- Sn3 Sr1 (R3̄m), element: Sn: r2SCAN, with a core hole mean Sn 3d5/2 binding energy with a core hole 485.27 eV, range of the Sn 3d5/2 binding energies over the sites 0.34 eV